DFT results

When rhombohedral Sc$_{2}$SiI$_{2}$ [R-3m, #166] is calculated with r2SCAN, the λ (r2SCAN, electron doping of 0.1 e/atom) is 0.12, the α²F-weighted log-average phonon energy from r2SCAN with 0.1 excess electrons per atom is 21.3 meV, the anisotropic T$_{c}$ at a doping of 0.1 electrons per atom (r2SCAN) is 0.0 K and the T$_{c}$ at 0.1 e/atom electron doping (r2SCAN) is 0.0 K.
We ran r2SCAN on Y2S3 [Fddd] and found that its λ (r2SCAN, electron doping of 0.1 e/atom) is 0.28, its α²F-weighted log-average phonon energy from r2SCAN with 0.1 excess electrons per atom is 19.2 meV, its anisotropic T$_{c}$ at a doping of 0.1 electrons per atom (r2SCAN) is 0.0 K and its T$_{c}$ at 0.1 e/atom electron doping (r2SCAN) is 0.0 K.
We ran r2SCAN on orthorhombic Cs$_{7}$O$_{2}$I$_{3}$ [Cmmm, #65] and found that its λ (r2SCAN, electron doping of 0.1 e/atom) is 0.30, its α²F-weighted log-average phonon energy from r2SCAN with 0.1 excess electrons per atom is 5.2 meV, its anisotropic T$_{c}$ at a doping of 0.1 electrons per atom (r2SCAN) is 0.0 K and its T$_{c}$ at 0.1 e/atom electron doping (r2SCAN) is 0.0 K.